First-principles data

crystal & system & theory & remark & IP − IP_bare (each from the bulk valence band edge and averaged over both faces) [eV] \\
\hline
a free-standing (210) film of 8 cation layers cut from antipolar orthorhombic (Pbca) HfO2 & indexed on a 10.0 × 5.2 × 5.0 Å cell, with 6 H2O taken up on each face per 73 Å² cell & one-shot HSE06 on r²SCAN+rVV10 orbitals and geometries & not checked against measurements; sensitive to the arrangement of H & -0.01 \\
isolated slab with 6 metal-atom layers built from bulk antipolar Pbca Hf0.5Zr0.5O2 in the (100) orientation & 2 HCl adsorbed on each side of the slab per 27 Å² cell, Hf and Zr on alternating planes, indexed to a 10.0 × 5.2 × 5.1 Å bulk cell & one-shot HSE06 on r²SCAN+rVV10 orbitals and geometries & not checked against measurements; the bare film is only metastable; sensitive to the arrangement of H & 1.01 \\
unsupported 8-cation-layer (101) slab cleaved from ferroelectric o-ZrO2 (Pca21) & polar along c, F⁻ addition (positive face) paired with O-to-F exchange (negative face), 2 of each per cell, in-plane area 37 Å² & one-shot HSE06 on r²SCAN+rVV10 orbitals and geometries & not checked against measurements; the bare film is only metastable & 0.00 \\